Calculated properties

At the DFT (PBEsol) level, C3 Hf2 Ta1 [C2/m] (C2/m order with 50% unlike pairs) shows a DOS near E_F (about ±0.4 eV) of 0.219 states/eV per atom.

At the DFT (PBE) level, K4 P3 [Cmcm] shows a DOS near E_F (about ±0.4 eV) of 0.264 states/eV per atom.

According to rev-vdW-DF2, Cu2PI [P-6m2] (at 3 GPa) has a DOS near E_F (about ±0.4 eV) of 0.369 states/eV per atom.

According to SCAN, C1 N1 Nb1 Ta1 [P-6] has a DOS near E_F (about ±0.4 eV) of 0.366 states/eV per atom.

At the DFT (PBEsol) level, Co3 Ni2 Si10 [Immm] (-3% biaxial strain in the (001) plane) shows a DOS near E_F (about ±0.4 eV) of 0.204 states/eV per atom and a mean biaxial stress (tension positive) of -12.18 GPa.

According to LAK, Bi1 Pt1 Sb1 [R3] (-0.5% biaxial strain in the (0001) plane) has a DOS near E_F (about ±0.4 eV) of 0.210 states/eV per atom.

At the r2SCAN meta-GGA level, Nb8Ni2SnSi [P422] (+2.25% biaxial strain in the (110) plane) shows a DOS near E_F (about ±0.4 eV) of 0.878 states/eV per atom, a strain energy E_s of 17.63 meV/atom and a mean biaxial stress (tension positive) of 6.846 GPa.

At the SCAN level, orthorhombic TiNiSi shows a DOS near E_F (about ±0.4 eV) of 0.486 states/eV per atom.

According to r²SCAN+rVV10, alpha-AgF2 [Pbca] (+1% biaxial strain in the (001) plane) has a DOS near E_F (about ±0.4 eV) of 0.487 states/eV per atom.

At the DFT (PBE) level, Ga2 Nb1 Ni9 [P4/mmm] (remark: doubtful) shows a DOS near E_F (about ±0.4 eV) of 0.534 states/eV per atom.

At the DFT (PBE) level, Al7 In2 Ni6 [R3] (-2.4% uniaxial strain along [1-100]) shows a DOS near E_F (about ±0.4 eV) of 0.296 states/eV per atom, a strain energy E_s of 4.809 meV/atom and a uniaxial tensile stress (negative in compression) of -4.183 GPa.

At the DFT (PBE) level, CoNiO2 [P2/m] (+2.4% biaxial strain in the (100) plane, other dimensions held) (remark: doubtful) shows a DOS near E_F (about ±0.4 eV) of 0.867 states/eV per atom.

According to optB86b-vdW, HfMoSe4 [P-3m1] has a DOS near E_F (about ±0.4 eV) of 0.195 states/eV per atom.

At the r2SCAN meta-GGA level, Al9 Nb1 Zr2 [C2/m] shows a DOS near E_F (about ±0.4 eV) of 0.279 states/eV per atom.

At the DFT (PBE) level, Ag1 Co1 Cu1 [P3m1] (-1.5% biaxial strain in the (0001) plane) shows a DOS near E_F (about ±0.4 eV) of 0.781 states/eV per atom, a largest atomic spin magnetic moment of 1.641 Bohr magnetons, a strain energy E_s of 5.575 meV/atom and a mean biaxial stress (tension positive) of -4.957 GPa.

According to TPSS, N2 Ta1 V1 [P3m1] (-3% uniaxial strain along [0001]) has a DOS near E_F (about ±0.4 eV) of 0.534 states/eV per atom.

At the DFT (PBE) level, C2 Ta1 Ti1 [P2/m] (-0.75% uniaxial strain along [001]) shows a DOS near E_F (about ±0.4 eV) of 0.292 states/eV per atom.

According to r2SCAN meta-GGA, Ag5 Au4 Sb3 [P3m1] has a DOS near E_F (about ±0.4 eV) of 0.261 states/eV per atom.

At the rSCAN level, Cu2 Zn1 Zr3 [Fd-3m] shows a DOS near E_F (about ±0.4 eV) of 0.985 states/eV per atom.

At the DFT (PBEsol) level, Hf1 Nb2 O8 Ti1 [Cmm2] (+1.5% biaxial strain in the (010) plane) (remark: doubtful: the average over energy may be far from the value at the Fermi level itself, and can even change the other way) shows a DOS near E_F (about ±0.4 eV) of 0.474 states/eV per atom.

According to AM05, Ge3 Mo2 Si5 Ta2 [Amm2] has a DOS near E_F (about ±0.4 eV) of 0.277 states/eV per atom.

At the DFT (PBEsol) level, HfWS4 [Pc] shows a DOS near E_F (about ±0.4 eV) of 0.424 states/eV per atom.

According to PBEsol+D3(BJ), Ba-I has a DOS near E_F (about ±0.4 eV) of 1.369 states/eV per atom, an isotropic shear modulus μ (Hill approximation) of 7.12 GPa, a VRH-averaged elastic modulus E of 17.15 GPa, a C11 of 13.63 GPa, a C12 of 7.67 GPa and a C44 of 12.60 GPa. When Ba (Im-3m) is measured, the shear modulus is 4.9 GPa (bcc), the Young's modulus is 12.9 GPa (bcc), the C11 is 12.6 GPa (single crystal), the C12 is 8 GPa (single crystal) and the C44 is 10 GPa (bcc).

At the DFT-LDA level, HfTi3Si8 [C222] (-1% biaxial strain in the (001) plane) shows a DOS near E_F (about ±0.4 eV) of 0.327 states/eV per atom, a strain energy E_s of 3.764 meV/atom and a mean biaxial stress (tension positive) of -4.021 GPa.